## tetragonal Ti8Ru3Pd (P4/mmm, No. 123), neutral V_Ru center (site 2 of 2), 48-atom supercell
r²SCAN results
density of states within about 0.4 eV of the Fermi energy: 0.866 states/eV per atom

## tetragonal Ta2Si (I4/mcm, No. 140)
HISS results
density of states within about 0.4 eV of the Fermi energy: 0.389 states/eV per atom

## rock-salt ScSe (Fm-3m), Pd substituting for Sc, 1 in 16
AM05 results
density of states within about 0.4 eV of the Fermi energy: 0.595 states/eV per atom

## hexagonal TiNb2N3 (P-6m2, No. 187), H_N center (site 2 of 3), dopant: H, 16.7%
GGA-PBEsol results
density of states within about 0.4 eV of the Fermi energy: 0.389 states/eV per atom

## tetragonal MoIr2Al (P4/mmm, No. 123), Ag_Ir center, 1 of 16 replaced
HISS results
density of states within about 0.4 eV of the Fermi energy: 0.249 states/eV per atom

## hexagonal MoAl5 (P6322, No. 182), Mn_Mo center, dopant: Mn, 25%
vdW-DF3-opt2 results
density of states within about 0.4 eV of the Fermi energy: 0.235 states/eV per atom

## tetragonal Ta2NbAl9 (I4/mmm, No. 139), Si_Al center (site 4 of 4), 1 of 36 replaced
HSE results
density of states within about 0.4 eV of the Fermi energy: 0.112 states/eV per atom

## hexagonal BaRh6Si4 (P-6m2, No. 187), Ga_Si center (9-fold site), 1 of 12 replaced
optB88-vdW results
density of states within about 0.4 eV of the Fermi energy: 0.419 states/eV per atom

## orthorhombic La2IrSn8 (Cmmm, No. 65), Al_Sn center (site 2 of 3), 1 of 24 replaced
r²SCAN results
density of states within about 0.4 eV of the Fermi energy: 0.378 states/eV per atom

## monoclinic Sr2Ca3LaTe6 (C2/m, No. 12), Ba_Sr center, 1 of 6 replaced
HSE results
density of states within about 0.4 eV of the Fermi energy: 0.223 states/eV per atom

## Ca2Pt4AuSn3 (C222), Zn substituting for Sn (5-fold site), 1 in 9
HSE results
density of states within about 0.4 eV of the Fermi energy: 0.338 states/eV per atom

## orthorhombic Sc4MoAl3 (Fmmm, No. 69)
HSE results
remark: doubtful: the average over energy may be far from the value at the Fermi level itself, and can even change the other way
density of states within about 0.4 eV of the Fermi energy: 0.397 states/eV per atom

## rhombohedral Hf4Ti4C5 (R3m, No. 160), Mo_Ti center (3-fold site), dopant: Mo, 6.25%
GGA-PBEsol results
remark: doubtful: the average over energy may be far from the value at the Fermi level itself, and can even change the other way
density of states within about 0.4 eV of the Fermi energy: 0.427 states/eV per atom

## tetragonal TaMo2B2 (P4/mbm, No. 127), Al_B center, 1 of 12 replaced
SG4 results
density of states within about 0.4 eV of the Fermi energy: 0.438 states/eV per atom

## cubic Co2FeAl (Fm-3m, No. 225), Ge_Al center, 1 of 8 replaced
GGA-PBEsol results
remark: doubtful
density of states within about 0.4 eV of the Fermi energy: 0.505 states/eV per atom
spin polarization near EF: -17.41 %

## Ti3TaC (C2/m)
GGA-PBEsol results
density of states within about 0.4 eV of the Fermi energy: 0.972 states/eV per atom